Q: What does PBEsol give for a (010)-oriented Sc$_4$BBr$_3$Cl$_2$ surface [C2/m] (3.6 Å film)?
A: The CBM depth below vacuum is 2.93 eV.

Q: What does PBEsol give for a (010)-oriented In$_3$Ga$_2$As$_3$Sb$_2$ surface [Imm2] (8.7 Å film)?
A: The CBM depth below vacuum is 4.16 eV.